DFT results

Crystal; System; Theory; Remark; Result
Cl-doped α-Ga2O3 (R-3c) with 4.17% of the O sites substituted (2.6×10²¹ cm⁻³); neutral dopants in a periodic supercell, undoped r2SCAN lattice parameters, without SOC; HSE06 on r²SCAN geometries; not checked against measurements; "number of free electrons per dopant 1; computed band gap of the undoped host 4.616 eV"
the reaction Ru(dmbd)(CO)3* → Ru(dmbd)(CO)2* + CO* on Ru(0001) precovered with 7.5 NH per nm²; 1.59 nm² cell, dmbd: 2,3-dimethylbutadiene; r²SCAN+rVV10//rev-vdW-DF2; "the same calculation in rev-vdW-DF2 missed its lab check on clean surfaces' barriers; the layer has a lower arrangement that the search missed"; "energy of the transition state relative to the gas-phase reactant -3.47 eV; energy of the transition state less that on the clean surface, both relative to the gas 0.75 eV"
Br2 adsorbate on a bare m-ZrO2(-111) slab; coverage 0.75 per nm², reacted: split into Br (on Zr) and Br (on O and Zr), 1 Br-Br bond opened; r²SCAN+rVV10; "not checked against measurements; other products may be lower"; reactive adsorption energy from the gas (negative if exothermic) -1.18 eV
amorphous indium zinc oxide with an atomic In:Zn ratio of 1:1; "O atom (bonded to 2 In and 2 Zn; 2.63 Å from the defect) at an O vacancy (charge 0; the missing O was bonded to 4 In; nearest metals In at 1.4 Å, In at 2.0 Å, In at 2.4 Å, In at 2.5 Å and Zn at 3.3 Å)"; r2SCAN; "such values missed their lab check; a learned potential made the glass"; "quadrupole coupling C_Q of ¹⁷O 2.02 MHz; field-gradient asymmetry η 0.70"